Calculated properties

compound & space group & case & expt. & method & calculated band gap in LDA [eV] \\
\hline
Ni$_{2}$ZrSn & No. 225 & compare: mixture & band gap = 0 eV (Heusler, a metal, no gap) & LDA & 0.00 \\